Calculated properties

clean 2×1-reconstructed Si(001) surface with one C atom at the nearest like surface site to which the reaction site is not bonded, reaction SiH3CH3(g) → SiH2CH3* + H* (dissociative adsorption) at the two atoms of one dimer (bare Si and bare Si), 2.36 nm² supercell
functional: r2SCAN+rVV10
bond distance of the new Si-Si bond in the product state: 2.34 Å
H-Si internuclear distance across the new bond in the optimized product structure: 1.49 Å

H-passivated Si(001)-(2×1), reaction SiHSiH3(g) + H* → SiH2(SiH3)* (insertion in a surface bond) at a surface Si atom, 2.36 nm² supercell
functional: r2SCAN+rVV10
bond distance of the new Si-Si bond in the product state: 2.34 Å
Si-H internuclear distance across the new bond in the optimized product structure: 1.49 Å